{"compound": "stannite Cu2ZnGeTe4", "method": "r2SCAN meta-GGA", "compression modulus [GPa]": 54}
{"compound": "LaMnNi4", "space_group": "P-6m2, hexagonal", "method": "r2SCAN meta-GGA", "compression modulus [GPa]": 127}